First-principles data

| Crystal | Space group | System | Functional | Remark | Result |
|---|---|---|---|---|---|
| bare Ru(0001) | - | loss peak (mostly the Si-H stretch of SiH bonded to three Ru) in the infrared difference spectrum (after less before, reacting groups only, field normal to the surface, 20 cm-1 line width) of the step SiH2* → SiH* + H* (earlier: SiH4 dissociates at its bond to H, then the fragment gives H to the face), 1.0 nm² cell | r2SCAN+rVV10 | such values missed their lab check in r2SCAN+rVV10; one H had left the Si atom beforehand, which the equation doesn't show; the product may have lower forms | harm. freq. 2161 cm^-1 |
| bare Ir(111) | - | band of the rock of CH2 bonded to C and Ir (mixed with the rock of CH3 bonded to C; one mode per cell) at the reacting site before the step ZnEt* → Zn* + Et* (earlier: ZnEt2 dissociates at its bond to Et), 1.0 nm² cell | r2SCAN+rVV10 | such values missed their lab check in r2SCAN+rVV10; noisy force constants | harm. freq. 664 cm^-1; harmonic vibrational frequency upon H-to-D isotopic substitution 495 cm^-1 |
| 2H-WS2 | P63/mmc | C on S's site next to a vacancy of S, 2H polytype, at the measured lattice, charge 0, C3v symmetry, local vibrational mode: the 2nd highest of 2 | r2SCAN meta-GGA | - | harm. freq. 556 cm^-1; vibrational frequency in the harmonic approximation with the defect's C labelled as ¹³C rather than ¹²C 537 cm^-1 |
| CaF2 | Fm-3m | La on Ca's site next to interstitial H, charge 0, C4v symmetry, local vibrational mode: the 2nd highest of 2, 2-fold degenerate | r2SCAN meta-GGA | - | harm. freq. 968 cm^-1; harmonic vibrational wavenumber (fewer displacements, as in the comparison of functionals) 973 cm^-1; harmonic frequency with the defect's H replaced by D 703 cm^-1 |